Simulation summary

r2SCAN gives Au1 Ge2 La1 Zn1 (space group I-4m2) an average Bader charge of La of 1.56 e, an average Bader charge of Au of -0.88 e, an average Bader charge of Zn of 0.20 e and an average Bader charge of Ge of -0.44 e. r2SCAN predicts that Au1 Cu1 Se3 Te1 (space group P2<sub>1</sub>/m) has an average Bader charge of Cu of 0.38 e, an average Bader charge of Au of -0.05 e, an average Bader charge of Te of 0.03 e and an average Bader charge of Se of -0.12 e. r2SCAN+rVV10 predicts that Sr2InGeSe5 (space group Cmc21) has an average Bader charge of Sr of 1.53 e, an average Bader charge of In of 1.16 e, an average Bader charge of Ge of 0.84 e and an average Bader charge of Se of -1.01 e. r2SCAN predicts that In1 Th8 (space group I4/mmm) has an average Bader charge of Th of 0.13 e and an average Bader charge of In of -1.05 e. r2SCAN predicts that Hf1 In1 O6 Sr2 (space group P2<sub>1</sub>/c) has an average Bader charge of Sr of 1.63 e, an average Bader charge of In of 1.98 e, an average Bader charge of Hf of 2.65 e and an average Bader charge of O of -1.31 e. r2SCAN predicts that La4 Mg2 O12 Ru1 Sr2 (space group I4/mmm) has an average Bader charge of Sr of 1.58 e, an average Bader charge of La of 2.10 e, an average Bader charge of Mg of 1.74 e, an average Bader charge of Ru of 1.81 e and an average Bader charge of O of -1.40 e. r2SCAN gives In1 Ni2 Np2 (space group P4/mbm) an average Bader charge of Np of 1.14 e, an average Bader charge of Ni of -0.92 e and an average Bader charge of In of -0.45 e. r2SCAN+rVV10 predicts that C<sub>28</sub>H<sub>34</sub> (space group P-1) has an average Bader charge of C of -0.02 e and an average Bader charge of H of 0.02 e. r2SCAN+rVV10 predicts that Ba(OH)I·4H<sub>2</sub>O (space group P-1) has an average Bader charge of Ba of 1.68 e, an average Bader charge of O of -1.28 e, an average Bader charge of H of 0.60 e and an average Bader charge of I of -0.72 e. r2SCAN gives N4 Ti2 Zr1 (space group Cmcm) an average Bader charge of Zr of 2.34 e, an average Bader charge of Ti of 2.08 e and an average Bader charge of N of -1.62 e. r2SCAN gives P2 S3 Sc6 Se1 (space group C2/m) an average Bader charge of Sc of 1.66 e, an average Bader charge of P of -1.93 e, an average Bader charge of Se of -1.43 e and an average Bader charge of S of -1.55 e. r2SCAN+rVV10 gives C<sub>12</sub>H<sub>20</sub>Cl<sub>2</sub>CuN<sub>4</sub>O<sub>12</sub> (space group P-1) an average Bader charge of N of -0.75 e, an average Bader charge of H of 0.10 e, an average Bader charge of Cu of 1.17 e, an average Bader charge of C of 0.38 e, an average Bader charge of O of -0.95 e and an average Bader charge of Cl of 3.31 e. r2SCAN predicts that Sc2Rh6C (space group Fm-3m) has an average Bader charge of Sc of 1.63 e, an average Bader charge of Rh of -0.43 e and an average Bader charge of C of -0.67 e. r2SCAN gives Au6 Ba2 Bi1 Ga1 (space group C2/m) an average Bader charge of Ba of 1.41 e, an average Bader charge of Au of -0.57 e, an average Bader charge of Ga of 0.60 e and an average Bader charge of Bi of 0.02 e. r2SCAN gives Heusler Co<sub>2</sub>NbGa an average Bader charge of Co of -0.55 e, an average Bader charge of Nb of 1.10 e and an average Bader charge of Ga of 0.00 e. r2SCAN predicts that As1 Ru1 Ta1 (space group P-6m2) has an average Bader charge of Ta of 1.24 e, an average Bader charge of Ru of -0.69 e and an average Bader charge of As of -0.54 e.